At the HSE06 level, tetragonal Zn2SnSiN4 (I-4) shows a calculated bandgap energy of 2.77 eV.

According to HSE12s, VSi (P213) has a calculated bandgap energy of 0.00 eV.

At the optB88-vdW level, hexagonal BaAu (P6_3/mmc) shows a calculated bandgap energy of 0.00 eV.

At the HSE06 level, MgCdTe2 (R3m) shows a calculated bandgap energy of 2.16 eV.

According to HSE06, SrBi2O6 (P-31m) has a calculated bandgap energy of 2.77 eV. When it is measured, the optical gap is 1.93 eV (diffuse reflectance).

According to DSH, orthorhombic Cs4Mg2Cd2As3P (Fmm2) has a calculated bandgap energy of 1.66 eV.

At the HSE06 level, orthorhombic Mg2CdSe2Te (Cmc2_1) (ε_[100] = -1%, uniaxial) shows a calculated bandgap energy of 2.75 eV.

At the DD-r²SCANH level, rhombohedral SrZn2TeO6 (R-3) shows a calculated bandgap energy of 5.87 eV.

According to LDA, tetragonal LiLa2AuO2Te2 (P-4m2) has a calculated bandgap energy of 1.28 eV.

According to PBEsol, orthorhombic V2TiO5 (Cmcm) has a calculated bandgap energy of 0.00 eV.

At the HSE06 level, tetragonal Sc2InAlN4 (P4mm) (ε_biax = +0.75% in the (001) plane) shows a calculated bandgap energy of 1.34 eV.

According to LAK, VCuAs (P4/nmm) has a calculated bandgap energy of 0.00 eV.

At the vdW-DF3-opt1 level, rhombohedral ordered Si0.125Ge0.875 (R3) shows a calculated bandgap energy of 0.00 eV.

According to MS2, tetragonal W2MoPt (P4/mmm) has a calculated bandgap energy of 0.00 eV.

At the SCAN level, tetragonal Nb2MoPt (P4/mmm) shows a calculated bandgap energy of 0.00 eV.

At the HSE06 level, triclinic CuAgB2Se4 (P-1) shows a calculated bandgap energy of 0.00 eV.